Simulation summary

## slab of Si0.5Ge0.5(100)-(2×1) with one H at each end of every surface dimer, one impact of a neutral 25 eV Ar atom, perpendicular incidence, target point 0.1 Å from the highest Si, line 0.50 Å from H lying 1.4 Å above the top and 0.10 Å from Si lying at the top, substrate at 0 K
DFT (r2SCAN) results
remark: not checked against measurements; a longer run might end differently; not converged with the k-mesh; one trajectory, not a mean
total-energy difference, final state (relaxed slab, departed species at rest) minus initial state (undisturbed slab, free projectile): 6.89 eV

## bare silicon (100) with p(2×2) dimer buckling, one impact of a neutral 5 eV F atom, incident perpendicular to a 0 K slab, targeted 0.1 Å from the uppermost Si atom, undeflected path passing 0.10 Å from a top Si atom and 1.82 Å from one 1.4 Å below the top
RPBE on r²SCAN geometries results
remark: not checked against measurements; one trajectory, not a mean
net energy change after the F impact: relaxed slab with the F plus whatever left it at rest, minus pristine slab plus free F: -4.08 eV